Computed values

Calculations on Pt5Te6 (R-3m) with r²SCAN+rVV10 yield a net moment of 0.00 μB per atom.
With r²SCAN, we obtain for YSc4O (Cmcm) a net moment of 0.00 μB per atom.
Calculations on Ca2AgI5 (C2/m) with r²SCAN yield a net moment of 0.00 μB per atom.
With HSEsol, we obtain for Cu8GeS6 (Pmn21) a net moment of 0.00 μB per atom.
Calculations on W9O22N2 (Cmmm) with PBEsol yield a net moment of 0.00 μB per atom.
Calculations on AuIrS2 (R-3m) with HSE06 yield a net moment of 0.00 μB per atom.
Calculations on BaLaSiN3 (Cmce) with r²SCAN yield a net moment of 0.00 μB per atom.
Calculations on Na4Ag3Al10Si4 (P4/nmm) with r²SCAN yield a net moment of 0.00 μB per atom.
With r²SCAN, we obtain for LaNb2B6 (Cmmm) a net moment of 0.00 μB per atom.
Calculations on Ni2SbAs (Pmmn) with r²SCAN yield a net moment of 0.00 μB per atom.
With r²SCAN, we obtain for CaO2 (P42/mnm) a net moment of 0.00 μB per atom.
With r²SCAN, we obtain for YTa6O12 (Imm2) a net moment of 0.00 μB per atom.